First-principles data

Mn substituting for Ru at the Σ3 (111)[1-10] symmetric tilt grain boundary in CsCl-type RuAl, 1.62 solute atoms per nm² | PBEsol + Landauer transport (remark: the same calculation in r2SCAN missed its lab check on pure metals' clean boundaries; what a magnetic solute adds depends strongly on the functional; may not be converged) | spin-resolved specific resistance (spin up) 2.68 fΩ m² | AR_↓ 3.37 fΩ m²
uncovered (110) face of molybdenum, C atom (bonded to H and 2 C, and to 3 Mo of the surface; one of 2 alike) of intact adsorbed MgCp2, coverage 0.89 per nm² | RPBE ΔSCF on r2SCAN+rVV10 geometries (remark: its lab check passed, but had no case like this; partly dissociated, with a bond stretched by over 18%) | C 1s core-level binding energy (CLBE, Fermi-level reference, aligned to one measured peak) 284.67 eV